Calculated properties

r²SCAN on HSE06 geometries predicts that substitutional Rh on the Hf site in monoclinic HfO2 (P21/c, #14) (charge -2, spin 1/2, about C1 symmetry, nucleus: Hf with 7 O at 1.98 to 2.25 Å, 3.25 Å from the atom with the most spin) (remark: hardly checked against measurements for such a metal; the isotropic part lacks core polarization) has an isotropic ¹⁷⁷Hf hyperfine coupling a of -3.95 MHz and an axial ¹⁷⁷Hf hyperfine coupling b (A∥ = a + 2b) of -0.17 MHz.